Simulation summary

Calculations on the ZnSe–AlAs heterointerface, strained to Ge (110) with HSE06 + SOC (remark: this method failed a lab check: barrier for electrons) yield a band offset CBM(AlAs) − CBM(ZnSe) of 0.175 eV. With HSE06 + SOC, we obtain for the Ge–Ge0.4375Si0.5625 heterointerface, strained to Ge (001) a band offset CBM(Si0.5625Ge0.4375) − CBM(Ge) of -0.395 eV, a band offset VBM(Ge) − VBM(Si0.5625Ge0.4375) of 0.319 eV, a computed energy gap of Ge of 0.716 eV and a computed energy gap of Ge0.4375Si0.5625 of 0.640 eV. Calculations on the GaP–AlP0.375As0.625 heterointerface, strained to AlAs0.4375P0.5625 (001) with HSE06 + SOC yield a band offset CBM(AlAs0.625P0.375) − CBM(GaP) of -0.225 eV, a band offset VBM(GaP) − VBM(AlAs0.625P0.375) of 0.311 eV, a computed energy gap of GaP of 1.88 eV and a computed energy gap of AlP0.375As0.625 of 1.97 eV. Calculations on Si0.84375Ge0.15625/Si0.90625Sn0.09375 on Ge(001) with HSE06 + SOC yield a band offset CBM(Si0.90625Sn0.09375) − CBM(Si0.84375Ge0.15625) of 0.0728 eV, a band offset VBM(Si0.84375Ge0.15625) − VBM(Si0.90625Sn0.09375) of -0.0220 eV and a computed energy gap of Si0.84375Ge0.15625 of 0.510 eV. Calculations on the Ga0.5625In0.4375Sb–In0.1875Al0.3125Ga0.5Sb heterointerface, strained to In0.375Al0.625Sb (001) with HSE06 + SOC yield a band offset CBM(In0.1875Al0.3125Ga0.5Sb) − CBM(In0.4375Ga0.5625Sb) of 0.342 eV, a band offset VBM(In0.4375Ga0.5625Sb) − VBM(In0.1875Al0.3125Ga0.5Sb) of 0.0915 eV, a computed energy gap of Ga0.5625In0.4375Sb of 0.227 eV and a computed energy gap of In0.1875Al0.3125Ga0.5Sb of 0.660 eV. Calculations on Al0.0625Ga0.9375As0.875Sb0.125/InAs on InP(110) with HSE06 + SOC yield a band offset CBM(InAs) − CBM(Al0.0625Ga0.9375As0.875Sb0.125) of -0.150 eV, a computed energy gap of Al0.0625Ga0.9375As0.875Sb0.125 of 0.518 eV and a computed energy gap of InAs of 0.375 eV. Calculations on the Ga0.0625In0.9375P–Al0.3125In0.6875As heterointerface, strained to InP (001) with HSE06 + SOC yield a band offset CBM(In0.6875Al0.3125As) − CBM(In0.9375Ga0.0625P) of -0.0381 eV, a band offset VBM(In0.9375Ga0.0625P) − VBM(In0.6875Al0.3125As) of -0.324 eV, a computed energy gap of Ga0.0625In0.9375P of 1.36 eV and a computed energy gap of Al0.3125In0.6875As of 1.00 eV. Calculations on K0.5Ag0.5TaO3/LaScO3 on PbSnO3(001) with a dielectric-dependent hybrid + SOC (remark: this method failed a lab check: barrier for electrons) yield a band offset CBM(LaScO3) − CBM(K0.5Ag0.5TaO3) of 2.33 eV. With HSE06 + SOC, we obtain for ZnS0.125Te0.875/Cd0.875Mg0.125S0.6875Se0.3125 on InP(001) a band offset CBM(Cd0.875Mg0.125S0.6875Se0.3125) − CBM(ZnS0.125Te0.875) of -1.19 eV, a band offset VBM(ZnS0.125Te0.875) − VBM(Cd0.875Mg0.125S0.6875Se0.3125) of 1.26 eV, a computed energy gap of ZnS0.125Te0.875 of 1.95 eV and a computed energy gap of Cd0.875Mg0.125S0.6875Se0.3125 of 2.02 eV. Calculations on InAs0.625P0.375/InAs0.375P0.625 on InP(001) with HSE06 + SOC yield a band offset CBM(InAs0.375P0.625) − CBM(InAs0.625P0.375) of 0.116 eV, a band offset VBM(InAs0.625P0.375) − VBM(InAs0.375P0.625) of 0.143 eV, a computed energy gap of InAs0.625P0.375 of 0.697 eV and a computed energy gap of InAs0.375P0.625 of 0.956 eV. With HSE06 + SOC, we obtain for the GaAs–Al0.125Ga0.875As0.625Sb0.375 heterointerface, strained to GaAs (001) a band offset CBM(Al0.125Ga0.875As0.625Sb0.375) − CBM(GaAs) of 0.193 eV, a band offset VBM(GaAs) − VBM(Al0.125Ga0.875As0.625Sb0.375) of -0.488 eV, a computed energy gap of GaAs of 1.30 eV and a computed energy gap of Al0.125Ga0.875As0.625Sb0.375 of 1.01 eV. Calculations on the β-Ga1.75In0.25O3–β-Ga1.75Al0.25O3 heterointerface, strained to β-Ga1.75In0.25O3 (−201) with a dielectric-dependent hybrid + SOC yield a band offset CBM(β-Ga1.75Al0.25O3) − CBM(β-Ga1.75In0.25O3) of 0.139 eV, a computed energy gap of β-Ga1.75In0.25O3 of 4.76 eV and a computed energy gap of β-Ga1.75Al0.25O3 of 4.97 eV.